Computed values

r2SCAN+rVV10 predicts that Ge2SeTe in P21/m has a mean spacing of neighbouring layers of 5.713 Å. PBE+D3(BJ) gives NbMo2ReS8 in Pm a mean spacing of neighbouring layers of 5.996 Å. PBE+D3(BJ) gives SnPtSe4 in C2/m a mean spacing of neighbouring layers of 5.486 Å. PBE+D3(BJ) predicts that WSTe in Pm has a mean spacing of neighbouring layers of 6.568 Å. PBE+D3(BJ) gives SnGeSSe3 in Cm a mean spacing of neighbouring layers of 5.875 Å. PBE+D3(BJ) predicts that W2MoS6 in Cm has a mean spacing of neighbouring layers of 6.019 Å. rev-vdW-DF2 predicts that CrPS4 (chromium thiophosphate) in C2/m has a mean spacing of neighbouring layers of 6.067 Å. rev-vdW-DF2 predicts that Sn2SSe in P21/m has a mean spacing of neighbouring layers of 11.45 Å.